| formula | space group | case | experimental value | method | remark | calculated energy band gap [eV] |
|---|---|---|---|---|---|---|
| ordered In0.5GaAl0.5O3 | R3, rhombohedral | - | - | HSE06@PBE | - | 4.34 |
| Sn1 Ta3 | P6_3/mmc, hexagonal | using the V3Sn cell parameters | unstrained Sn1 Ta3 (A15, Pm-3n): band gap = 0 eV (a metal, no gap) | PBE | - | 0.00 |
| Au1 Br6 Na2 Y1 | Fm-3m, cubic | using the Na2YAuCl6 cell parameters | - | HSE06 | - | 2.72 |
| Ba2 Cu3 O7 Sc1 | Pmmm, orthorhombic | - | - | PBE | - | 0.00 |
| Ba3BPO3 | P63/mmc | - | - | optB86b-vdW | - | 1.35 |
| Ge3 Hf1 O8 | C2/m, monoclinic | - | - | PBE | - | 1.93 |
| ordered Hf0.5Zr0.5O2 | P-4m2, tetragonal | ε_biax = +1% in the (110) plane | - | PBE0 | - | 6.64 |
| Eu1 Mn1 O2 | R-3m, rhombohedral | ε_biax = +1% in the (0001) plane | - | PBE | not the ground state | 0.00 |